According to LDA, LiNbO3-type zinc metagermanate (R3c) has an energy relative to the R-3 structure of 53.69 meV/atom. According to r²SCAN, KTaF6 (Fm-3m) has an energy relative to the R-3 structure of 0.00 meV/atom. At the PET-MAD-S 1.6 (machine-learned potential) level, LN-type zinc metatitanate shows an energy relative to the R-3 structure of 24.02 meV/atom. According to r²SCAN, post-perovskite calcium stannate has an energy relative to the R-3 structure of 17.75 meV/atom.